Simulation summary

- CuFeBr2I2 (space group P1), Se substituting for I (site 1 of 2), 1 in 8: r2SCAN+rVV10 net μ_spin per cell 1 μ_B, maximum atom-resolved spin moment 3.740 μ_B
- Ca2SnO4 (space group Pbam), W substituting for Sn, 1 in 4: r2SCAN+rVV10 net μ_spin per cell 1.938 μ_B, maximum atom-resolved spin moment 1.000 μ_B